ωB97X-D3(BJ) predicts that an intermediate of the gas-phase reaction HN(CH3)2 + Si(OCH3)(OSiH3)3 → CH3OH + Si(OSiH3)3(N(CH3)2) (singlet, whose only reacting bonds are the old H-N and the new Si-N; second reactant: a molecular model of a methoxy group; surface modeled: silica) has a Si-N bond distance (bond that forms during the reaction) of 1.84 angstrom and a Mayer bond order of the Si–N bond formed in the reaction of 0.84.
B3LYP-D4/C-PCM gives the fifth transition state in the aqueous cleavage of the Si-N bond of Si(NHSiH3)2F-NHSiH3 (a cluster model of silicon nitride) by water (helped by H2SO4) (3 further explicit waters, etchant at 1 mol/L, its parts already together, associative path; at this point: Si-O breaks) a distance between the central Si and the leaving N of 1.743 angstrom and a magnitude of the imaginary wavenumber of 50 1/cm.
B3LYP-D4/C-PCM predicts that the third intermediate in the aqueous cleavage of the Si-N bond of Si(NH2)F2-NHSiH3 (a cluster model of silicon nitride) by H3PO4 (3 further explicit waters, etchant at 1 mol/L, associative path; at this point: adduct) has a distance between the central Si and the leaving N of 1.933 angstrom.
B3LYP-D4/C-PCM gives the second transition state in the aqueous cleavage of the Si-N bond of SiF3-NHSiH3 (a cluster model of silicon nitride) by HF with acetic acid (3 further explicit waters, etchant at 1 mol/L, its parts already together, associative path; at this point: 2 H transfers) a distance between the central Si and the leaving N of 1.773 angstrom and a magnitude of the imaginary wavenumber of 916 1/cm.
PBE0-D3(BJ) predicts that gaseous Si(NEt2)(OMe)3 has a d(Si-N), centre to ligand of 1.698 angstrom, a d(Si-O), centre to ligand of 1.636 angstrom, a q(Si) of the central atom, IAO of 1.73 e and a q_Bader(Si), central atom of 3.24 e.
B3LYP-D4/C-PCM gives the first intermediate in the aqueous cleavage of the Si-N bond of SiF2-NH in the ring SiF2NH(SiH2NH)2 (a cluster model of silicon nitride) by water (3 further explicit waters, in pure water, associative path; at this point: adduct) a distance between the central Si and the leaving N of 1.725 angstrom, a length of the new Si-O bond of 1.954 angstrom and an angle subtended at the central atom by the added group and the leaving group of 86 °.
B3LYP-D4/C-PCM gives the first transition state in the aqueous cleavage of the Si-N bond of Si(OSiH3)2(NH2)-NHSiH3 (a cluster model of silicon oxynitride) by water (helped by H3PO4) (3 further explicit waters, etchant at 1 mol/L, associative path; at this point: Si-O forms) a distance between the central Si and the leaving N of 1.687 angstrom, a magnitude of the imaginary wavenumber of 80 1/cm, a bond-forming Si–O distance of 2.448 angstrom and a ∠(forming bond, bond to LG) of 80 °.
B3LYP-D4/C-PCM gives the first transition state in the aqueous cleavage of the Si-N bond of Si(NH2)2F-NHSiH3 (a cluster model of silicon nitride) by water (helped by H2PO4⁻) (3 further explicit waters, etchant at 1 mol/L, associative path; at this point: Si-O forms) a distance between the central Si and the leaving N of 1.709 angstrom, a magnitude of the imaginary wavenumber of 36 1/cm, a bond-forming Si–O distance of 2.670 angstrom and a ∠(forming bond, bond to LG) of 83 °.